r2SCAN meta-GGA gives a Ge dopant on a Sb site (GeSb) in Y₄SbAsSe₂ (P2/m, no. 10) (substitution level 1/4) a length of lattice vector a of 7.188 angstrom, a cell parameter along the b axis of 4.161 angstrom, a unit cell dimension c of 7.217 angstrom, an average nearest-neighbor distance at the 6-coordinate dopant site of 2.844 angstrom and a per-atom volume change ΔV/V0 of -0.880 %.
DFT-LDA predicts that an Y₂ZrSb₃(1 1 0) slab (I4/mmm, no. 139) (slab thickness = 12.0 Å) has a computed VBM–CBM gap of 0.00 eV.
r2SCAN+SOC predicts that a MgLa₄Cu(1 0 1) slab (P4/mmm, no. 123) (slab thickness = 10.6 Å) (remark: doubtful: it includes the strain energy of another functional's geometry) has a surface energy σ of 0.84 J/m2.
r2SCAN+SOC gives a neutral Zn-on-Pd antisite (next to 2 Hf, 4 Pd and 6 Zn) in HfPd6Zn5 (Cmmm) (36-atom cell, from the pure elements) (remark: doubtful: it includes the strain energy of another functional's geometry) a defect formation energy of 1.50 eV.
DFT (PBEsol) predicts that a neutral In vacancy (site 2 of 4) in CuIn5Se8 (C2) (28-atom cell) (remark: doubtful) has a total spin magnetic moment of the cell of 0.498 Bohr magnetons and a highest spin magnetic moment among all atomic sites of 0.085 Bohr magnetons.
r2SCAN+D4 gives a S dopant on an I site (SI) (2-fold site) in PoI₄ (P1̄, no. 2) (substitution level 1/24) (remark: doubtful: it includes the strain energy of another functional's geometry) a ΔE_sub of 1.61 eV.
HSE12s+SOC gives a Sr₅Se₄Te(1 0 0) slab (I4/m, no. 87) (slab thickness = 5.0 Å) a computed VBM–CBM gap of 3.00 eV.
optB86b-vdW gives a neutral vacancy on the Ir sublattice (VIr) in Mg₄IrRh₃ (R3̄m, no. 166) (32-atom supercell, referenced to the pure elements) (remark: doubtful: it includes the strain energy of another functional's geometry) a defect formation energy of 0.81 eV.
r2SCAN+D3(BJ) predicts that a Zn dopant on a Bi site (ZnBi) in ScBiSb₂Te₆ (R3m, no. 160) (substitution level 1/4) has a length of lattice vector a of 4.235 angstrom, a unit cell dimension c of 61.95 angstrom, an average nearest-neighbor distance at the 6-coordinate dopant site of 3.311 angstrom and a per-atom volume change ΔV/V0 of -1.623 %.
DFT (PBEsol) gives a Nb₂WTiO₈(0 1 0) slab (Cmmm, no. 65) (slab thickness = 6.9 Å) a work function of 4.27 eV.
HSE06 hybrid DFT gives a BaCo₂N₂(1 0 1) slab (I4/mcm, no. 140) (slab thickness = 5.0 Å) a work function of 3.16 eV.
r2SCAN meta-GGA predicts that a Zn dopant on a Nb site (ZnNb) (site 1 of 3) in 4Ha-NbSe₂ (with 25% zinc) has a DOS near EF (about ±0.4 eV) of 0.620 states/eV per atom.